Q: What does HSE06 on r2SCAN geometries give for a Ga atom (neighbours O at 1.79, 1.81, 1.86 and 1.92 Å; nearest metal Zn at 2.86 Å; 4.04 Å from the defect) at an O vacancy (charge +1; the missing O was bonded to 1 Ga and 3 Zn; nearest metals Ga at 1.8 Å, Zn at 1.9 Å, Zn at 2.1 Å, Zn at 2.6 Å and Zn at 3.3 Å) in amorphous In-Ga-Zn oxide (In:Ga:Zn = 1:3:6) (remark: a learned potential made the glass; this form is never the stable one in HSE06)?
A: The site-projected s spin magnetisation (PAW sphere) is 0.001 electrons, the α minus β p-electron population in the atom's PAW sphere is 0.001 electrons and the atomic d spin population ρ_d within the PAW radius is 0.001 electrons.

Q: What does HSE06 on r2SCAN geometries give for an O atom (neighbours Ga at 1.89 Å (which has 4 O), Zn at 1.90 Å (3 O), Ga at 1.93 Å (4 O); 2.42 Å from the defect) at an O vacancy (charge +1; the missing O was bonded to 1 In, 2 Ga and 1 Zn; nearest metals Ga at 1.8 Å, Ga at 1.9 Å, In at 2.2 Å, Zn at 2.2 Å and In at 3.7 Å) in amorphous mixed oxide of indium, gallium and zinc in the atomic proportions 2:1:1 (remark: a learned potential made the glass; this form is never the stable one in HSE06)?
A: The site-projected s spin magnetisation (PAW sphere) is 0.007 electrons and the α minus β p-electron population in the atom's PAW sphere is 0.039 electrons.